Relaxed structures from a DFT study of these cases:
- an O vacancy with added N near the interface of monoclinic HfO2(001) on amorphous SiO2
- an O vacancy near the interface of monoclinic HfO2(001) on amorphous SiO2

They can include metastable forms and reference structures, such as a clean host or a free molecule. Learned potentials proposed many of the starting structures, and made any amorphous part.

A periodic cell (Hf50NO177Si39, charge +3, net moment 2 μB), relaxed in HSE06:
267
Lattice="11.4649 0 0 0.1224 11.5557 0 0 0 26.6217" pbc="T T T"
O 7.994 8.813 0.037
O 10.563 1.862 0.116
O 0.573 4.115 0.142
O 2.876 8.677 0.144
O 3.528 11.402 0.122
N 6.698 5.319 0.251
O 6.247 6.464 0.31
O 1.242 6.788 0.277
O 9.711 5.381 0.354
O 0.604 9.357 0.533
O 2.82 2.336 0.601
O 7.469 0.178 0.691
Hf 5.714 11.355 0.651
Hf 10.038 9.041 0.953
Hf 3.126 6.777 1.202
Hf 0.789 2.237 1.282
Hf 9.168 0.746 1.39
Hf 4.604 3.117 1.586
Hf 8.32 4.544 1.608
Hf 0.061 5.57 1.593
Hf 2.404 10.142 1.576
Hf 6.936 8.005 1.664
O 1.214 0.331 1.802
O 8.329 2.619 1.753
O 5.793 9.613 1.782
O 3.696 4.934 1.859
O 10.575 7.333 2.04
O 10.127 10.647 2.411
O 5.407 1.403 2.467
O 0.82 3.819 2.623
O 7.756 6.228 2.586
O 3.206 8.34 2.591
O 10.811 1.708 2.738
O 6.339 3.985 2.667
O 8.545 8.667 2.696
O 1.675 6.25 2.774
O 3.869 10.891 2.82
O 9.997 4.925 2.93
O 3.444 2.796 3.241
O 5.669 7.427 3.188
O 8.147 0.547 3.284
O 1.223 9.728 3.273
Hf 7.094 2.231 3.689
Hf 4.818 9.282 3.745
Hf 0.318 11.53 3.692
Hf 2.561 4.59 3.795
Hf 9.431 6.996 3.781
Hf 3.948 0.969 4.12
Hf 8.64 10.315 4.131
Hf 10.819 3.264 4.216
Hf 6.254 5.645 4.178
Hf 1.719 7.947 4.197
O 1.911 0.74 4.444
O 6.63 9.928 4.426
O 8.804 3.022 4.472
O 4.291 5.285 4.518
O 11.209 7.442 4.587
O 5.853 1.288 5.063
O 1.277 3.603 5.138
O 8.176 5.917 5.117
O 3.612 8.237 5.149
O 10.524 10.546 5.059
O 11.119 1.474 5.332
O 6.563 3.773 5.331
O 8.942 8.372 5.339
O 2.046 6.051 5.391
O 4.375 10.694 5.351
O 3.572 2.03 5.909
O 10.45 4.442 5.863
O 5.907 6.662 5.938
O 1.322 8.959 5.92
O 8.243 11.275 5.911
Hf 1.574 1.709 6.34
Hf 6.253 10.927 6.333
Hf 8.438 4.04 6.354
Hf 3.898 6.331 6.408
Hf 10.816 8.594 6.39
Hf 9.87 0.396 6.76
Hf 5.301 2.735 6.758
Hf 0.734 5.045 6.837
Hf 7.656 7.326 6.824
Hf 3.088 9.633 6.79
O 8.955 2.228 7.116
O 6.702 9.108 7.106
O 2.127 11.42 7.053
O 4.381 4.535 7.161
O 11.31 6.848 7.257
O 6.173 1.009 7.663
O 1.619 3.323 7.722
O 10.847 10.24 7.653
O 8.53 5.624 7.752
O 3.973 7.926 7.761
O 0.075 1.249 7.943
O 4.755 10.481 7.935
O 6.987 3.588 7.969
O 2.416 5.878 8.025
O 9.317 8.161 8.008
O 8.791 0.057 8.507
O 4.249 2.411 8.529
O 1.977 9.27 8.504
O 11.1 4.668 8.581
O 6.611 6.995 8.633
Hf 7.884 1.851 8.925
Hf 1.067 11.087 8.912
Hf 3.304 4.189 9.007
Hf 5.637 8.785 8.973
Hf 10.199 6.492 9.097
Hf 4.667 0.577 9.319
Hf 0.128 2.868 9.407
Hf 9.348 9.794 9.4
Hf 7.065 5.182 9.468
Hf 2.461 7.527 9.496
O 2.674 0.244 9.669
O 7.358 9.508 9.731
O 9.607 2.41 9.863
O 5.067 4.858 9.873
O 0.502 7.047 9.94
O 11.236 10.122 10.209
O 6.561 0.836 10.257
O 1.998 3.173 10.311
O 8.944 5.351 10.373
O 4.41 7.725 10.384
O 7.313 3.276 10.525
O 5.11 10.22 10.52
O 0.437 0.981 10.553
O 2.818 5.597 10.639
O 9.67 7.918 10.69
O 4.285 1.614 11.063
O 2.092 8.804 11.106
O 8.944 10.938 11.128
O 11.224 3.854 11.239
O 6.693 6.099 11.484
Hf 2.286 1.203 11.56
Hf 9.19 3.6 11.606
Hf 7.032 10.457 11.625
Hf 4.683 5.897 11.659
Hf 0.088 8.229 11.73
Hf 6.097 2.188 11.818
Hf 3.839 9.451 11.925
Hf 10.729 11.52 11.86
Hf 1.528 4.583 12.056
O 2.99 11.118 12.325
Hf 8.36 7.019 12.426
O 7.485 8.751 12.366
O 4.983 3.855 12.496
O 1.436 6.855 12.596
O 10.973 9.81 12.705
O 9.607 1.647 12.791
O 7.187 0.663 12.879
O 2.521 2.884 12.858
O 7.589 3.058 13.037
O 3.995 7.661 12.978
O 9.305 4.941 13.074
O 10.436 7.057 13.146
O 5.426 10.514 13.091
O 0.673 0.636 13.154
O 3.25 5.364 13.281
O 4.76 1.601 13.591
Si 3.974 3.109 13.569
O 0.415 4.751 13.634
Si 2.699 6.865 13.607
Si 8.225 1.696 13.662
Si 10.545 5.577 13.928
Si 5.015 0.058 14.257
O 1.595 9.827 14.263
O 7.987 6.911 14.361
Si 0.813 11.28 14.49
O 3.888 3.517 15.077
O 2.318 7.418 15.07
O 10.768 10.996 15.052
O 3.894 11.069 15.077
O 8.184 1.682 15.275
O 6.123 0.268 15.391
O 10.387 5.426 15.517
Si 1.615 8.807 15.541
O 8.97 9.045 15.526
O 1.493 0.417 15.728
Si 8.157 7.649 15.778
O 11.535 8.624 15.932
Si 10.341 9.732 15.997
Si 6.878 1.399 16.255
Si 2.884 11.145 16.324
O 5.998 2.759 16.445
O 6.71 7.943 16.396
Si 4.606 3.604 16.514
O 2.436 9.617 16.687
O 4.758 5.184 16.792
O 8.895 6.809 16.973
Si 10.173 5.832 17.064
O 3.538 2.99 17.541
O 10.206 10.261 17.495
O 3.414 0.344 17.575
O 11.459 6.628 17.628
O 4.504 7.743 17.609
O 7.195 0.779 17.706
Si 6.009 8.348 17.778
Si 4.093 6.194 17.882
O 6.252 9.927 17.935
O 2.502 6.048 17.966
O 10.002 4.584 18.116
Si 3.086 1.71 18.393
O 1.512 1.717 18.706
Si 1.127 6.364 18.738
Si 7.026 11.096 18.741
Si 10.057 10.555 19.059
O 6.561 7.668 19.158
O 4.749 5.736 19.286
O 10.759 0.336 19.403
O 8.466 10.678 19.37
Si 10.69 4.317 19.587
O 0.633 5.116 19.64
O 3.987 1.747 19.718
O 1.31 7.66 19.671
Si 0.377 1.443 19.827
O 10.744 9.365 19.926
O 6.001 11.455 19.934
O 10.985 2.791 19.978
Si 6.01 6.417 20.009
O 7.201 5.349 20.181
Si 0.718 8.891 20.495
O 1.825 10.085 20.466
Si 4.821 0.813 20.723
O 9.714 4.852 20.762
O 1.166 0.974 21.189
Si 8.253 5.033 21.359
O 5.438 6.814 21.492
O 5.77 1.742 21.64
Si 2.201 11.227 21.559
O 3.798 11.545 21.561
O 7.711 3.674 22.116
O 0.534 8.481 22.068
O 5.149 4.208 22.152
Si 6.246 3.044 22.424
O 8.275 6.342 22.355
Si 5.087 5.75 22.642
O 1.735 10.623 23.025
O 3.69 5.954 23.396
Si 0.775 9.354 23.39
Si 7.545 6.737 23.737
O 6.181 5.904 23.833
O 6.193 2.561 23.999
O 10.824 9.835 24.003
O 7.212 8.274 24.115
O 10.228 0.757 24.347
O 11.389 3.053 24.457
O 8.331 10.524 24.51
O 1.385 8.432 24.595
O 3.704 1.617 24.741
O 2.047 4.576 24.686
Si 3.487 5.271 24.841
O 11.074 5.614 24.75
Si 9.869 10.83 24.798
O 8.48 6.178 24.921
Si 5.013 2.558 25.063
Si 0.551 4.379 25.127
Si 11.185 1.67 25.214
Si 7.341 9.453 25.212
O 4.492 4.064 25.311
Si 9.897 6.309 25.593
O 1.218 1.131 25.705
O 5.995 10.197 25.685
Si 2.832 1.177 26.022
O 3.676 6.319 26.016
O 10.357 7.781 25.999
Si 1.381 8.291 26.177
O 9.998 10.807 26.435
O 5.435 2.02 26.562

A periodic cell (Hf50NO177Si39, charge +2, net moment 1 μB), relaxed in HSE06:
267
Lattice="11.4649 0 0 0.1224 11.5557 0 0 0 26.6217" pbc="T T T"
O 10.68 1.705 0.028
O 0.546 4.07 0.057
O 2.817 8.62 0.105
O 7.968 8.836 0.124
O 1.122 6.745 0.212
O 3.546 11.289 0.192
O 6.228 6.193 0.458
O 0.534 9.314 0.458
O 7.356 0.33 0.568
O 9.54 5.207 0.551
O 2.855 2.292 0.669
Hf 5.679 11.158 0.76
N 5.24 6.963 0.894
Hf 7.587 4.508 1.046
Hf 9.987 8.993 0.968
Hf 3.136 6.707 1.071
Hf 9.089 0.777 1.312
Hf 0.783 2.216 1.263
O 8.253 2.757 1.643
Hf 11.481 5.537 1.609
Hf 2.379 10.06 1.579
Hf 4.519 3.155 1.664
Hf 6.957 7.822 1.668
O 1.218 0.301 1.77
O 3.529 4.87 1.864
O 5.929 9.586 1.896
O 10.582 7.315 2.008
O 5.342 1.367 2.279
O 10.075 10.682 2.36
O 7.813 6 2.499
O 0.885 3.751 2.578
O 6.209 4.009 2.638
O 3.242 8.296 2.577
O 10.779 1.725 2.691
O 8.603 8.62 2.741
O 1.64 6.263 2.766
O 3.891 10.841 2.784
O 8.103 0.564 3.193
O 1.2 9.707 3.246
O 10.364 5.106 3.287
O 3.506 2.824 3.399
O 5.941 7.494 3.456
Hf 7.135 2.28 3.624
Hf 0.294 11.535 3.649
Hf 2.537 4.628 3.801
Hf 9.483 6.935 3.765
Hf 4.864 9.242 3.755
Hf 3.943 0.928 4.092
Hf 8.64 10.294 4.085
Hf 10.829 3.307 4.188
Hf 6.304 5.63 4.211
Hf 1.737 7.927 4.168
O 1.908 0.723 4.408
O 8.814 3.014 4.45
O 6.643 9.989 4.446
O 4.296 5.362 4.476
O 11.218 7.532 4.574
O 5.86 1.302 4.963
O 10.52 10.534 5.017
O 1.278 3.6 5.14
O 8.202 5.907 5.14
O 3.636 8.212 5.157
O 11.131 1.436 5.311
O 6.575 3.75 5.305
O 4.381 10.676 5.339
O 2.034 6.05 5.394
O 8.945 8.366 5.376
O 3.585 1.922 5.947
O 1.349 8.952 5.915
O 8.26 11.293 5.879
O 10.463 4.328 5.968
O 5.937 6.561 6.039
Hf 1.568 1.691 6.316
Hf 6.276 10.924 6.308
Hf 8.448 4.029 6.354
Hf 3.911 6.328 6.396
Hf 10.829 8.593 6.368
Hf 9.878 0.392 6.724
Hf 5.294 2.718 6.716
Hf 0.737 5.027 6.837
Hf 7.686 7.324 6.817
Hf 3.096 9.624 6.775
O 2.11 11.4 7.04
O 8.939 2.205 7.105
O 4.334 4.491 7.114
O 6.701 9.102 7.096
O 11.296 6.828 7.237
O 6.185 1.016 7.629
O 10.855 10.248 7.636
O 1.631 3.306 7.723
O 8.548 5.615 7.764
O 3.986 7.922 7.767
O 0.079 1.253 7.936
O 4.765 10.486 7.931
O 6.987 3.595 7.955
O 2.429 5.878 8.03
O 9.334 8.161 8.033
O 8.794 0.051 8.499
O 4.286 2.418 8.537
O 1.99 9.269 8.508
O 11.142 4.681 8.621
O 6.652 7.015 8.67
Hf 7.887 1.847 8.902
Hf 1.069 11.083 8.893
Hf 3.309 4.178 8.992
Hf 5.649 8.785 8.963
Hf 10.208 6.489 9.095
Hf 4.674 0.575 9.298
Hf 0.14 2.86 9.396
Hf 7.077 5.183 9.449
Hf 9.354 9.803 9.384
Hf 2.471 7.524 9.485
O 2.679 0.254 9.654
O 7.367 9.523 9.728
O 9.611 2.417 9.848
O 5.071 4.879 9.853
O 0.509 7.065 9.935
O 6.566 0.832 10.244
O 11.238 10.116 10.203
O 2.008 3.166 10.311
O 8.949 5.345 10.374
O 4.415 7.723 10.388
O 0.443 0.973 10.549
O 7.314 3.274 10.514
O 5.117 10.218 10.518
O 2.818 5.589 10.643
O 9.673 7.901 10.722
O 4.296 1.604 11.065
O 2.099 8.8 11.112
O 8.955 10.934 11.137
O 11.233 3.836 11.252
Hf 2.297 1.204 11.545
O 6.699 6.094 11.498
Hf 9.196 3.602 11.587
Hf 4.69 5.904 11.646
Hf 7.039 10.456 11.616
Hf 0.092 8.222 11.73
Hf 6.103 2.189 11.801
Hf 3.843 9.45 11.917
Hf 10.742 11.514 11.855
Hf 1.532 4.579 12.056
O 2.996 11.119 12.32
Hf 8.367 7.021 12.423
O 7.479 8.748 12.366
O 4.99 3.857 12.491
O 1.44 6.852 12.599
O 11.003 9.812 12.712
O 9.617 1.639 12.787
O 7.189 0.665 12.876
O 2.531 2.884 12.858
O 7.598 3.058 13.026
O 3.997 7.669 12.986
O 9.306 4.944 13.063
O 5.431 10.519 13.096
O 0.691 0.654 13.151
O 10.444 7.057 13.179
O 3.258 5.369 13.288
O 4.776 1.613 13.599
Si 8.233 1.697 13.649
Si 3.982 3.118 13.566
O 0.421 4.755 13.647
Si 2.702 6.869 13.609
Si 10.54 5.564 13.934
Si 5.034 0.069 14.254
O 1.613 9.85 14.28
O 7.998 6.927 14.378
Si 0.839 11.308 14.489
O 3.884 3.524 15.081
O 2.315 7.433 15.072
O 10.793 11.038 15.054
O 3.916 11.101 15.096
O 8.196 1.69 15.267
O 6.144 0.271 15.393
O 10.338 5.359 15.52
O 9.009 9.085 15.471
Si 1.635 8.831 15.554
O 1.513 0.439 15.738
Si 8.207 7.694 15.77
O 0.094 8.679 15.984
Si 10.356 9.779 15.992
Si 6.889 1.415 16.244
Si 2.904 11.168 16.337
O 6.009 2.775 16.421
O 6.785 8.032 16.429
Si 4.617 3.614 16.509
O 2.473 9.633 16.695
O 4.794 5.19 16.793
O 8.989 6.891 16.968
Si 10.208 5.836 17.056
O 0.123 6.537 17.522
O 10.148 10.314 17.482
O 3.41 0.366 17.605
O 3.569 3.003 17.562
O 4.571 7.759 17.622
O 7.187 0.832 17.718
Si 6.05 8.424 17.793
Si 4.196 6.205 17.915
O 6.201 10.014 17.967
O 2.614 6.037 18.07
O 9.981 4.667 18.193
Si 3.084 1.736 18.417
O 1.506 1.758 18.719
Si 1.181 6.356 18.718
Si 7.001 11.17 18.771
Si 10.026 10.602 19.049
O 6.637 7.79 19.177
O 4.94 5.765 19.281
O 10.742 0.377 19.386
O 8.441 10.735 19.387
Si 10.704 4.373 19.644
O 1.272 7.7 19.591
O 0.662 5.145 19.655
Si 0.361 1.476 19.83
O 3.952 1.776 19.767
O 10.707 9.398 19.901
O 5.884 0.003 19.988
O 10.978 2.829 19.99
Si 6.132 6.532 20.041
O 7.38 5.556 20.274
O 1.785 10.094 20.444
Si 0.678 8.899 20.456
Si 4.77 0.845 20.79
O 9.8 4.904 20.882
O 1.132 0.978 21.194
Si 8.321 5.028 21.464
O 5.497 6.934 21.493
Si 2.14 11.213 21.564
O 3.741 11.534 21.581
O 5.631 1.762 21.805
O 7.722 3.587 21.963
O 5.212 4.322 22.006
O 0.496 8.444 22.013
Si 6.231 3.121 22.399
Si 5.008 5.83 22.559
O 8.281 6.125 22.688
O 1.639 10.583 23.007
O 3.525 6.042 23.12
Si 0.703 9.28 23.367
O 5.946 5.93 23.886
O 6.309 2.882 24.024
Si 7.406 6.565 23.971
O 10.732 9.678 23.995
O 10.375 0.595 24.303
O 1.615 4.905 24.327
O 7.275 8.137 24.269
O 11.426 2.921 24.382
Si 3.15 5.303 24.513
O 8.284 10.469 24.506
O 1.333 8.361 24.555
O 3.96 3.898 24.659
O 10.602 5.355 24.776
Si 9.84 10.743 24.787
Si 11.345 1.531 25.142
Si 5.174 2.987 25.137
Si 0.34 4.338 25.055
O 8.091 5.872 25.297
Si 7.33 9.4 25.281
O 4.413 1.529 25.399
O 1.468 1.123 25.536
O 5.95 10.078 25.726
O 3.437 6.114 25.833
Si 9.623 6.113 25.782
O 10.09 7.606 26.038
Si 3.009 1.13 26.129
Si 1.329 8.226 26.146
O 9.916 10.763 26.42
O 5.82 3.44 26.594

A periodic cell (Hf50NO177Si39, charge +2, net moment 1 μB), relaxed in HSE06:
267
Lattice="11.4649 0 0 0.1224 11.5557 0 0 0 26.6217" pbc="T T T"
O 10.564 1.814 0.066
O 0.543 4.107 0.066
O 2.895 8.679 0.113
O 7.945 8.817 0.11
O 3.555 11.373 0.153
O 1.238 6.77 0.251
O 5.866 5.125 0.459
O 0.585 9.318 0.481
O 2.806 2.3 0.557
O 9.621 5.276 0.552
O 7.407 0.253 0.663
N 5.615 6.389 0.813
Hf 5.671 11.287 0.776
Hf 10.017 9.006 0.956
Hf 3.302 6.741 1.059
Hf 0.781 2.228 1.235
Hf 7.77 4.556 1.181
Hf 9.124 0.779 1.361
Hf 4.574 3.18 1.548
Hf 0.101 5.572 1.611
Hf 2.406 10.107 1.572
O 8.273 2.737 1.67
Hf 6.91 7.914 1.693
O 1.213 0.314 1.779
O 3.495 4.869 1.797
O 5.812 9.562 1.813
O 10.621 7.347 2.012
O 5.394 1.394 2.381
O 10.098 10.657 2.383
O 7.824 6.063 2.497
O 0.885 3.763 2.563
O 3.29 8.309 2.558
O 10.797 1.722 2.708
O 6.257 3.972 2.697
O 8.575 8.606 2.702
O 1.69 6.278 2.789
O 3.909 10.887 2.775
O 8.151 0.571 3.248
O 3.477 2.811 3.276
O 10.361 5.115 3.254
O 1.253 9.721 3.255
O 5.875 7.491 3.402
Hf 7.121 2.265 3.658
Hf 0.322 11.544 3.662
Hf 2.557 4.606 3.768
Hf 9.51 6.945 3.755
Hf 4.84 9.276 3.763
Hf 3.962 0.983 4.077
Hf 8.661 10.293 4.096
Hf 10.835 3.317 4.177
Hf 6.302 5.619 4.207
Hf 1.756 7.929 4.162
O 1.928 0.73 4.417
O 6.647 9.993 4.406
O 8.823 3.042 4.451
O 4.306 5.339 4.467
O 11.238 7.534 4.575
O 5.868 1.3 5.016
O 10.541 10.537 5.029
O 1.285 3.608 5.122
O 8.208 5.916 5.122
O 3.643 8.224 5.15
O 11.144 1.446 5.316
O 6.583 3.761 5.33
O 4.386 10.69 5.338
O 2.055 6.05 5.398
O 8.959 8.372 5.354
O 3.589 1.997 5.908
O 1.36 8.955 5.918
O 8.27 11.273 5.888
O 10.476 4.346 5.957
O 5.941 6.579 6.011
Hf 1.581 1.705 6.309
Hf 6.279 10.933 6.303
Hf 8.466 4.033 6.351
Hf 3.916 6.328 6.394
Hf 10.844 8.601 6.367
Hf 9.892 0.396 6.724
Hf 5.308 2.726 6.732
Hf 0.752 5.037 6.825
Hf 7.693 7.326 6.805
Hf 3.104 9.634 6.774
O 2.137 11.42 7.045
O 8.948 2.206 7.101
O 4.363 4.51 7.13
O 6.706 9.101 7.079
O 11.309 6.835 7.234
O 6.193 1.013 7.641
O 10.87 10.252 7.638
O 1.641 3.318 7.715
O 8.558 5.622 7.757
O 3.992 7.926 7.758
O 0.089 1.258 7.934
O 4.779 10.487 7.926
O 7.004 3.594 7.965
O 2.439 5.882 8.029
O 9.342 8.167 8.02
O 8.809 0.054 8.498
O 4.28 2.412 8.53
O 2.002 9.277 8.506
O 11.15 4.685 8.614
O 6.655 7.011 8.654
Hf 7.9 1.848 8.906
Hf 1.081 11.091 8.892
Hf 3.318 4.185 8.992
Hf 5.658 8.784 8.954
Hf 10.219 6.492 9.087
Hf 4.686 0.573 9.3
Hf 0.15 2.868 9.392
Hf 7.088 5.185 9.449
Hf 9.366 9.804 9.378
Hf 2.481 7.529 9.48
O 2.693 0.245 9.662
O 7.378 9.519 9.72
O 9.624 2.419 9.848
O 5.084 4.873 9.855
O 0.519 7.07 9.929
O 6.577 0.832 10.244
O 11.249 10.121 10.199
O 2.017 3.168 10.306
O 8.961 5.35 10.374
O 4.426 7.724 10.382
O 0.455 0.978 10.544
O 7.327 3.275 10.516
O 5.128 10.216 10.512
O 2.83 5.591 10.636
O 9.686 7.904 10.714
O 4.306 1.607 11.06
O 2.108 8.805 11.108
O 8.962 10.936 11.127
O 11.244 3.842 11.248
Hf 2.307 1.201 11.543
O 6.711 6.097 11.496
Hf 9.208 3.605 11.59
Hf 4.702 5.902 11.642
Hf 7.05 10.452 11.611
Hf 0.104 8.225 11.726
Hf 6.116 2.188 11.799
Hf 10.748 11.516 11.845
Hf 3.853 9.452 11.912
Hf 1.542 4.581 12.052
O 3.011 11.121 12.327
Hf 8.387 7.02 12.418
O 7.499 8.747 12.363
O 5 3.853 12.483
O 1.453 6.85 12.585
O 11.001 9.813 12.704
O 9.626 1.642 12.783
O 7.201 0.663 12.87
O 2.539 2.883 12.852
O 7.607 3.059 13.026
O 4.005 7.673 12.983
O 0.695 0.643 13.142
O 9.324 4.938 13.072
O 5.446 10.513 13.086
O 10.463 7.053 13.171
O 3.272 5.37 13.276
O 4.778 1.603 13.593
Si 8.243 1.697 13.645
Si 3.993 3.111 13.556
O 0.439 4.756 13.647
Si 2.712 6.867 13.601
Si 10.558 5.564 13.942
Si 5.037 0.059 14.247
O 1.608 9.828 14.266
O 8.043 6.927 14.375
Si 0.838 11.289 14.475
O 10.794 11.025 15.049
O 3.902 3.533 15.064
O 2.312 7.415 15.065
O 3.925 11.067 15.084
O 8.202 1.688 15.262
O 6.146 0.268 15.384
O 10.373 5.365 15.534
Si 1.623 8.809 15.542
O 8.987 9.102 15.512
O 1.521 0.42 15.717
Si 8.226 7.68 15.778
O 11.545 8.655 15.962
Si 10.358 9.775 16
Si 6.894 1.408 16.237
Si 2.904 11.141 16.318
O 6.007 2.763 16.425
O 6.782 7.94 16.424
Si 4.615 3.603 16.501
O 2.462 9.611 16.682
O 4.789 5.175 16.801
O 9.028 6.9 16.977
Si 10.244 5.843 17.073
O 3.542 2.983 17.522
O 0.162 6.536 17.543
O 10.206 10.317 17.494
O 3.405 0.342 17.584
O 4.58 7.739 17.645
O 7.206 0.815 17.702
Si 6.071 8.385 17.785
Si 4.216 6.183 17.939
O 6.259 9.975 17.897
O 2.638 6.017 18.132
O 10 4.688 18.225
Si 3.07 1.716 18.383
O 1.495 1.738 18.7
Si 7.02 11.134 18.732
Si 1.202 6.361 18.758
Si 10.046 10.598 19.06
O 6.66 7.779 19.182
O 4.996 5.733 19.281
O 10.737 0.382 19.418
O 8.455 10.712 19.37
O 1.294 7.711 19.622
O 3.955 1.759 19.718
Si 10.713 4.383 19.68
O 0.665 5.165 19.703
Si 0.37 1.478 19.837
O 10.727 9.4 19.92
O 5.981 11.48 19.918
O 10.997 2.837 20
Si 6.163 6.524 20.056
O 7.416 5.567 20.335
Si 0.702 8.916 20.481
O 1.805 10.112 20.456
Si 4.795 0.826 20.718
O 9.814 4.889 20.935
O 1.161 0.996 21.194
Si 8.346 5.051 21.538
O 5.503 6.923 21.497
O 5.732 1.769 21.628
Si 2.178 11.237 21.567
O 3.779 11.55 21.559
O 5.191 4.295 21.987
O 0.522 8.479 22.044
O 7.722 3.635 22.081
Si 6.217 3.096 22.368
Si 5.026 5.804 22.553
O 8.332 6.171 22.749
O 1.694 10.615 23.019
O 3.548 6.021 23.121
Si 0.746 9.328 23.39
O 6.127 2.696 23.95
O 5.986 5.885 23.866
Si 7.399 6.603 23.999
O 10.786 9.776 24.004
O 10.212 0.691 24.321
O 7.17 8.17 24.278
O 11.433 2.957 24.402
O 1.669 4.944 24.41
O 8.288 10.448 24.509
Si 3.209 5.359 24.559
O 1.364 8.4 24.579
O 3.775 1.478 24.759
O 4.053 4.014 24.844
O 10.615 5.391 24.766
Si 9.826 10.777 24.794
Si 4.896 2.667 24.966
Si 0.359 4.376 25.068
Si 11.202 1.588 25.177
Si 7.294 9.431 25.291
O 8.09 5.992 25.373
O 1.232 1.035 25.656
O 5.956 10.183 25.744
Si 9.657 6.174 25.775
O 3.52 6.316 25.782
Si 2.84 1.115 26.012
O 10.152 7.66 26.019
Si 1.411 8.25 26.168
O 9.947 10.78 26.427
O 5.44 2.404 26.484
